[r2SCAN] orthorhombic Ga6NiFe in Pmn21, orthorhombic, (1 1 1) facet (remark: on the FeGa2 side of (111), next to Fe): dissociation barrier of adsorbed H2 (r2SCAN) = 0.09 eV, transition-state energy E_TS for dissociative adsorption of H2 (r²SCAN) = -0.72 eV, E_FS(H2 dissociation, adjacent fragments, r²SCAN) = -0.72 eV
[r2SCAN] triclinic Ti9ScN9 in P-1, triclinic, (-1 2 1) facet (remark: on (−121), next to Ti): dissociation barrier of adsorbed H2 (r2SCAN) = 0.37 eV, r2SCAN H2(g) dissociative chemisorption barrier = 0.21 eV, E_FS(H2 dissociation, adjacent fragments, r²SCAN) = -0.74 eV, transition-state energy E_TS for dissociative adsorption of H2 (r²SCAN) = 0.21 eV
[r2SCAN] monoclinic ZnCu16NiGe6 in Pm, monoclinic, (0 0 1) facet (remark: on the NiCuZnGe3 side of (001), next to Ni): dissociation barrier of adsorbed H2 (r2SCAN) = 0.27 eV, transition-state energy E_TS for dissociative adsorption of H2 (r²SCAN) = -0.05 eV
[r2SCAN] rhombohedral Mo2Nb5Pd2N6 in R3m, rhombohedral, (0001) facet (remark: on (0001), next to Pd): dissociation barrier of adsorbed H2 (r2SCAN) = 0.16 eV, transition-state energy E_TS for dissociative adsorption of H2 (r²SCAN) = -0.15 eV, E_FS(H2 dissociation, adjacent fragments, r²SCAN) = -0.78 eV
[r2SCAN] triclinic HfY13Ge7Se7 in P-1, triclinic, (1 2 0) facet (remark: on (120), next to Ge and Hf): dissociation barrier of adsorbed H2 (r2SCAN) = 0.47 eV, r2SCAN H2(g) dissociative chemisorption barrier = 0.26 eV, E_FS(H2 dissociation, adjacent fragments, r²SCAN) = 0.26 eV, transition-state energy E_TS for dissociative adsorption of H2 (r²SCAN) = 0.26 eV
[r2SCAN] tetragonal ordered RhIn0.5Ga0.5 in P4/mmm, tetragonal, (1 0 2) facet (remark: on (102), next to Rh): dissociation barrier of adsorbed H2 (r2SCAN) = 0.04 eV, transition-state energy E_TS for dissociative adsorption of H2 (r²SCAN) = -0.51 eV, E_FS(H2 dissociation, adjacent fragments, r²SCAN) = -0.91 eV
[r2SCAN] orthorhombic ordered Pd2In0.5Al0.5 in Pmn21, orthorhombic, (1 2 0) facet (remark: on (120), next to Pd): dissociation barrier of adsorbed H2 (r2SCAN) = 0.08 eV, E_FS(H2 dissociation, adjacent fragments, r²SCAN) = -0.80 eV, transition-state energy E_TS for dissociative adsorption of H2 (r²SCAN) = -0.19 eV
[r2SCAN] LiNiAu6 in Pmmm, (101) surface (remark: on the first side of (101), next to Au and Ni): dissociation barrier of adsorbed H2 (r2SCAN) = 0.30 eV, E_FS(H2 dissociation, adjacent fragments, r²SCAN) = -0.28 eV, transition-state energy E_TS for dissociative adsorption of H2 (r²SCAN) = -0.04 eV
[r2SCAN] tetragonal TaSr2O4 in I4/mmm, tetragonal, (0 0 1) facet (remark: on (001), next to Sr): dissociation barrier of adsorbed H2 (r2SCAN) = 0.67 eV, r2SCAN H2(g) dissociative chemisorption barrier = 0.61 eV, E_FS(H2 dissociation, adjacent fragments, r²SCAN) = -1.08 eV, transition-state energy E_TS for dissociative adsorption of H2 (r²SCAN) = 0.61 eV
[r2SCAN] monoclinic Zn5Mg2O7 in P21, monoclinic, (1 0 -1) facet (remark: on (10−1), nearest to O and Zn): dissociation barrier of adsorbed H2 (r2SCAN) = 0.31 eV, r2SCAN H2(g) dissociative chemisorption barrier = 0.18 eV, transition-state energy E_TS for dissociative adsorption of H2 (r²SCAN) = 0.18 eV
[r2SCAN] monoclinic ordered CoAs0.25P0.75 in P21/m, monoclinic, (0 0 1) facet (remark: on (001), next to Co): dissociation barrier of adsorbed H2 (r2SCAN) = 0.22 eV, transition-state energy E_TS for dissociative adsorption of H2 (r²SCAN) = 0.02 eV
[r2SCAN] MnGeO3 in Pbca, (001) surface (remark: on (001), next to Mn and O): dissociation barrier of adsorbed H2 (r2SCAN) = 0.99 eV, r2SCAN H2(g) dissociative chemisorption barrier = 0.9 eV, transition-state energy E_TS for dissociative adsorption of H2 (r²SCAN) = 0.90 eV
[r2SCAN] monoclinic Y6N5 in C2/m, monoclinic, (1 3 1) facet (remark: on (131), next to Y): dissociation barrier of adsorbed H2 (r2SCAN) = 0.18 eV, r2SCAN H2(g) dissociative chemisorption barrier = 0.08 eV, E_FS(H2 dissociation, adjacent fragments, r²SCAN) = -1.56 eV, transition-state energy E_TS for dissociative adsorption of H2 (r²SCAN) = 0.08 eV
[r2SCAN] monoclinic SnRh2Te in P21, monoclinic, (1 0 0) facet (remark: on (100), next to Rh): dissociation barrier of adsorbed H2 (r2SCAN) = 0.14 eV, E_FS(H2 dissociation, adjacent fragments, r²SCAN) = -0.14 eV, transition-state energy E_TS for dissociative adsorption of H2 (r²SCAN) = -0.13 eV
[r2SCAN] tetragonal Zn3Cu2Ni2 in I4/mmm, tetragonal, (1 0 7) facet (remark: on (107), next to Ni): dissociation barrier of adsorbed H2 (r2SCAN) = 0.04 eV, transition-state energy E_TS for dissociative adsorption of H2 (r²SCAN) = -0.32 eV, E_FS(H2 dissociation, adjacent fragments, r²SCAN) = -1.23 eV
[r2SCAN] rhombohedral In3ZnPd3Rh in R-3m, rhombohedral, (11-20) facet (remark: on the RhPdZnIn side of (11−20), next to Rh): dissociation barrier of adsorbed H2 (r2SCAN) = 0.01 eV, transition-state energy E_TS for dissociative adsorption of H2 (r²SCAN) = -0.36 eV, E_FS(H2 dissociation, adjacent fragments, r²SCAN) = -0.55 eV
[r2SCAN] monoclinic V2LaSr5O7N3 in P21, monoclinic, (1 0 2) facet (remark: on (102), next to La, N and Sr): dissociation barrier of adsorbed H2 (r2SCAN) = 0.08 eV, E_FS(H2 dissociation, adjacent fragments, r²SCAN) = -0.94 eV, transition-state energy E_TS for dissociative adsorption of H2 (r²SCAN) = -0.07 eV
[r2SCAN] trigonal BiY2O2 in P-3m1, trigonal, (01-11) facet (remark: on (01−11), next to O and Y): dissociation barrier of adsorbed H2 (r2SCAN) = 0.88 eV, r2SCAN H2(g) dissociative chemisorption barrier = 0.78 eV, E_FS(H2 dissociation, adjacent fragments, r²SCAN) = 0.64 eV, transition-state energy E_TS for dissociative adsorption of H2 (r²SCAN) = 0.78 eV